DFT results

HSE06 hybrid DFT predicts that GeScSb3S7 (space group P3m1) (-2% uniaxial strain along [0001]) has a computed band gap of 0.93 eV.
GW (G₀W₀@PBE) predicts that cubic GaAs (-1% biaxial strain in the (110) plane) has a computed band gap of 1.07 eV. When unstrained GaAs (zincblende, F-43m) is measured, the band gap is 1.42 eV (298 K).
DFT (PBEsol) gives AlSc2N3 (space group P-3m1) a computed band gap of 0.26 eV.
HSEsol gives ScYGaN3 (space group C2/c) (on the lattice of ScInGaN3) a computed band gap of 1.68 eV.
HSE06 hybrid DFT predicts that V3S4Se2 (space group P-3m1) (on the lattice of Sn3S4Se2) has a computed band gap of 0.00 eV.
RPBE predicts that ordered Al0.125In0.125Ga0.75P0.25As0.75 (space group Cm) has a computed band gap of 0.90 eV.
DFT (PBE) gives TaNb2TiCo8 (space group P3m1) (+0.5% uniaxial strain along [0001]) a computed band gap of 0.00 eV.
HSE06 hybrid DFT predicts that ordered PbZr0.5Ti0.5O3 (space group Pmm2) has a computed band gap of 3.47 eV.
PBE+D3 gives beta-tridymite SiO2 (space group P63/mmc) (-2.4% biaxial strain in the (0001) plane) a computed band gap of 5.31 eV. Experimentally, unstrained SiO2 (quartz, P3121) has a band gap of 9.0 eV (approximate).
DFT (PBEsol) gives YCo2Si2 (space group I4/mmm) (on the lattice of LaCo2Si2) a computed band gap of 0.00 eV.
AM05 predicts that SnSrHf2O6 (space group P4/mmm) has a computed band gap of 2.69 eV.
DFT (PBEsol) predicts that ordered In0.75Al0.25P0.875As0.125 (space group P3m1) has a computed band gap of 0.94 eV.